Simulation summary

Calculations on fcc Ir Σ5 (001) twist grain boundary containing Mn (one solute atom per 0.74 nm²) with DFT-r2SCAN (remark: this method missed its lab check) yield a segregation energy from a substitutional site in bulk Ir (negative if bound) (most stable site) of -0.21 eV.

Calculations on Th at the coincidence interface of Ir(111) with N-terminated TiN(111) (substituting on the most compressed Ir site, one solute atom per 1.02 nm², matched at 16:13 surface cells, rotated by 13.9°, TiN strained by 0.8% and 0.8%) with DFT-r2SCAN (remark: not checked against measurements; an idealized interface, with no sites tried inside the TiN; the solute relaxes over 1 Å off that site) yield a segregation energy from a substitutional site in bulk Ir (negative if bound) of -3.26 eV.

Calculations on Th at the coincidence interface of Ir(111) with O-terminated α-quartz SiO2(0001) (one solute atom per 0.83 nm², matched at 13:4 surface cells, rotated by 13.9°, SiO2 strained by -0.4% and -0.4%) with DFT-PBEsol (remark: not checked against measurements; an idealized interface, with no sites tried inside the SiO2; the partner has distorted) yield a segregation energy from a substitutional site in bulk Ir (negative if bound) (most stable site) of -7.49 eV.

Calculations on S at the coincidence interface of Ir(111) with Ta-terminated WC-type TaN(0001) (substituting for Ir 1.1 Å from the interface plane, one solute atom per 1.02 nm², matched at 16:13 surface cells, rotated by 13.9°, TaN strained by 2.7% and 2.7%) with DFT-r2SCAN (remark: not checked against measurements; an idealized interface, with no sites tried inside the TaN) yield a segregation energy from a substitutional site in bulk Ir (negative if bound) of -0.50 eV.

With DFT-r2SCAN, we obtain for P at the coincidence interface of Ir(111) with bcc Ta(110) (one solute atom per 0.77 nm², matched at 6:5 surface cells, rotated by 19.5°, Ta strained by 0.8% and -1.3%) (remark: not checked against measurements; an idealized interface, with no sites tried inside the Ta) a segregation energy from a substitutional site in bulk Ir (negative if bound) (most stable site) of -1.35 eV.

Calculations on S at the Ir(111)/α-Al2O3(0001) coincidence interface with Al-terminated α-Al2O3 (one solute atom per 0.77 nm², matched at 3:1 surface cells, rotated by 30°, Al2O3 strained by -1.1% and -1.1%) with DFT-PBEsol (remark: not checked against measurements; an idealized interface, with no sites tried inside the Al2O3; the cell's two interfaces act on each other across the thin layer) yield a segregation energy from a substitutional site in bulk Ir (negative if bound) (most stable site) of -1.53 eV.